DFT results

Formula	Symmetry	Method	Formation energy [eV/atom]
MgCo3Al2	P4/mmm	AM05	-0.3
hexagonal SrAu3Zn2	P6/mmm, No. 191	optB88-vdW	-0.5